First-principles data

[DFT (r2SCAN)] amorphous InGaZnO4 of low density (5.53 g/cm³), H atom (neighbours In at 1.69 Å (which has 4 O); nearest O at 2.55 and 2.58 Å) at an O vacancy holding two H (charge 0; as two H on metals; the missing O was bonded to 2 In and 2 Zn; nearest metals In at 2.0 Å, Zn at 2.2 Å, In at 2.3 Å, Zn at 2.5 Å and Zn at 3.5 Å) (remark: such values missed their lab check, which had only other elements; a learned potential made the glass): ²H C_Q = 0.066 MHz, quadrupolar asymmetry parameter η_Q = 0.03